the reaction IrCl2Br(g) + e⁻ → IrClBr⁻(g) + Cl(g) was studied in r²SCAN-D4//ωB97X-D3(BJ) (remark: not checked against measurements), where its thermochemical threshold at 0 K equals -0.14 eV.
the gas-phase dissociative ionization e⁻ + MoF5(OH) → MoF4(OH)⁺ + F + 2 e⁻ was studied in PBE0-D3(BJ)//ωB97X-D3(BJ) (remark: not checked against measurements; a structure keeps a stray imaginary mode), where its thermochemical threshold at 0 K equals 12.90 eV.
Within B2GP-PLYP-D3(BJ)//ωB97X-D3(BJ), the gas-phase dissociative ionization e⁻ + RuMe → Ru + CH3⁺ + 2 e⁻ (remark: not checked against measurements; an atom's spin-orbit lowering may be too small) is found to have a thermochemical threshold at 0 K of 11.99 eV.
Within CCSD(T)//ωB97X-D3(BJ), the gas-phase dissociative ionization e⁻ + tBuSH → tBu + SH⁺ + 2 e⁻ (parent molecule: tert-butanethiol) (remark: not checked against measurements) is found to have a thermochemical threshold at 0 K of 13.42 eV.
O-atom loss on electron ionization of gaseous SbOBr2 (products: SbBr2⁺ + O + 2 e⁻) was studied in B2GP-PLYP-D3(BJ)//ωB97X-D3(BJ) (remark: not checked against measurements), where its thermochemical threshold at 0 K equals 10.84 eV.
neutral loss of CO on electron ionization of gaseous AlBr3(CO) (products: AlBr3⁺ + CO + 2 e⁻) was studied in r²SCAN-D4//ωB97X-D3(BJ) (remark: not checked against measurements), where its thermochemical threshold at 0 K equals 10.79 eV.
the gas-phase dissociative electron attachment e⁻ + MoCl(PMe3)2 → Mo(PMe3)2 + Cl⁻ was studied in PBE0-D3(BJ)//ωB97X-D3(BJ) (remark: not checked against measurements), where its thermochemical threshold at 0 K equals 1.60 eV.
Within r²SCAN-D4//ωB97X-D3(BJ), the gas-phase dissociative ionization e⁻ + GeH2(OMe) → GeH2⁺ (as loosely held pieces) + OCH3 + 2 e⁻ (remark: not checked against measurements) is found to have a thermochemical threshold at 0 K of 11.57 eV.
Within PBE0-D3(BJ)//ωB97X-D3(BJ), the gas-phase dissociative ionization e⁻ + CoCl2(OMe2) → CoCl2⁺ + Me2O + 2 e⁻ (remark: not checked against measurements) is found to have a thermochemical threshold at 0 K of 11.24 eV.
Within ωB97M-V//ωB97X-D3(BJ), the gas-phase dissociative electron attachment e⁻ + Me2CO → CH3CO + CH3⁻ (parent molecule: acetone) (remark: not checked against measurements) is found to have a thermochemical threshold at 0 K of 3.54 eV.
Within ωB97M-V//ωB97X-D3(BJ), neutral loss of OH on electron ionization of gaseous TiCl(OH)2 (products: TiCl(OH)⁺ + OH + 2 e⁻) (remark: not checked against measurements) is found to have a thermochemical threshold at 0 K of 12.40 eV.
gas-phase ion-pair production with cation rearrangement (e⁻ + PbI4 → PbI3⁺ + I⁻ + e⁻) was studied in ωB97M-V//ωB97X-D3(BJ) (remark: not checked against measurements), where its thermochemical threshold at 0 K equals 6.34 eV.
Within B2GP-PLYP-D3(BJ)//ωB97X-D3(BJ), the gas-phase dissociative electron attachment e⁻ + SiCl2I2 → SiCl2I + I⁻ (remark: not checked against measurements) is found to have a thermochemical threshold at 0 K of 0.06 eV.
the gas-phase dissociative electron attachment e⁻ + RhCp(CO)(SMe2) → RhCp(SMe2)⁻ + CO was studied in ωB97M-V//ωB97X-D3(BJ) (remark: not checked against measurements; far from the other functionals), where its thermochemical threshold at 0 K equals 1.53 eV.
Within CCSD(T)//ωB97X-D3(BJ), the electron-induced heterolytic cleavage ZrCl2(OH) → ZrCl(OH)⁺ + Cl⁻ in the gas phase (remark: not checked against measurements) is found to have a thermochemical threshold at 0 K of 8.57 eV.
Within PBE0-D3(BJ)//ωB97X-D3(BJ), the gas-phase dissociative ionization e⁻ + MoCp2Me2 → MoCp2Me + CH3⁺ + 2 e⁻ (remark: not checked against measurements) is found to have a thermochemical threshold at 0 K of 11.78 eV.
dissociative electron attachment to gas-phase Ru(CO)2(NH3) producing Ru(CO)2⁻ and NH3 was studied in B2GP-PLYP-D3(BJ)//ωB97X-D3(BJ) (remark: not checked against measurements), where its thermochemical threshold at 0 K equals 0.17 eV.
the gas-phase dissociative electron attachment e⁻ + TiF4(py) → TiF3(py)⁻ + F (py: pyridine) was studied in ωB97M-V//ωB97X-D3(BJ) (remark: not checked against measurements; a ground state's spin is unsure), where its thermochemical threshold at 0 K equals 4.20 eV.
Within PBE0-D3(BJ)//ωB97X-D3(BJ), the gas-phase dissociative ionization e⁻ + Si(vinyl)Cl3 → Si(vinyl)Cl2 + Cl⁺ + 2 e⁻ (remark: not checked against measurements) is found to have a thermochemical threshold at 0 K of 17.60 eV.
the gas-phase dissociative ionization e⁻ + AsCl2(NEtMe) → AsCl2⁺ + NEtMe + 2 e⁻ was studied in B2GP-PLYP-D3(BJ)//ωB97X-D3(BJ) (remark: not checked against measurements), where its thermochemical threshold at 0 K equals 11.20 eV.
the electron-induced fragmentation of gas-phase SiCl into Cl⁺, a neutral silicon atom and 2 outgoing electrons was studied in ωB97M-V//ωB97X-D3(BJ) (remark: not checked against measurements), where its thermochemical threshold at 0 K equals 17.45 eV.
the gas-phase dissociative electron attachment e⁻ + LaCl2(OMe) → LaCl(OMe) + Cl⁻ was studied in ωB97M-V//ωB97X-D3(BJ) (remark: not checked against measurements), where its thermochemical threshold at 0 K equals 1.82 eV.
the electron-induced loss of a singly charged hydrogen cation from gas-phase SiH2F leaving neutral SiHF and 2 free electrons was studied in r²SCAN-D4//ωB97X-D3(BJ) (remark: not checked against measurements), where its thermochemical threshold at 0 K equals 16.34 eV.
Within CCSD(T)//ωB97X-D3(BJ), the gas-phase dissociative electron attachment e⁻ + Y(OMe) → Y + OCH3⁻ (remark: not checked against measurements; an atom's spin-orbit lowering may be too small) is found to have a thermochemical threshold at 0 K of 3.77 eV.
Within B2GP-PLYP-D3(BJ)//ωB97X-D3(BJ), the reaction IrF(CO)2(g) + e⁻ → Ir(CO)2⁻(g) + F(g) (remark: not checked against measurements) is found to have a thermochemical threshold at 0 K of 2.36 eV.
Within B2GP-PLYP-D3(BJ)//ωB97X-D3(BJ), the reaction SiH(NiPr2)(g) + e⁻ → Si(NiPr2)(g) + H⁻(g) (remark: not checked against measurements) is found to have a thermochemical threshold at 0 K of 2.62 eV.
the gas-phase dissociative ionization e⁻ + ZrCpMe → ZrCp + CH3⁺ + 2 e⁻ was studied in CCSD(T)//ωB97X-D3(BJ) (remark: not checked against measurements; a ground state's spin is unsure), where its thermochemical threshold at 0 K equals 12.96 eV.
the gas-phase ion-pair formation e⁻ + BiPh → Bi⁺ + Ph⁻ + e⁻ was studied in ωB97M-V//ωB97X-D3(BJ) (remark: not checked against measurements; an atom's spin-orbit lowering may be too small), where its thermochemical threshold at 0 K equals 8.42 eV.
Within CCSD(T)//ωB97X-D3(BJ), the electron-induced loss of a singly charged bromine cation from gas-phase IrCl3Br leaving neutral IrCl3 and 2 free electrons (remark: not checked against measurements; includes a large, rough spin-orbit shift; a ground state's spin is unsure) is found to have a thermochemical threshold at 0 K of 13.35 eV.
the gas-phase dissociative ionization e⁻ + BaBr → Ba + Br⁺ + 2 e⁻ was studied in B2GP-PLYP-D3(BJ)//ωB97X-D3(BJ) (remark: not checked against measurements), where its thermochemical threshold at 0 K equals 15.83 eV.
the negative-ion formation pathway W(NO) + e⁻ → NO⁻ + W in the gas phase was studied in ωB97M-V//ωB97X-D3(BJ) (remark: not checked against measurements; a ground state's spin is unsure; spin-contaminated), where its thermochemical threshold at 0 K equals 2.57 eV.
Within PBE0-D3(BJ)//ωB97X-D3(BJ), the gas-phase dissociative electron attachment e⁻ + InMe(nBu) → In(nBu) + CH3⁻ (remark: not checked against measurements) is found to have a thermochemical threshold at 0 K of 1.24 eV.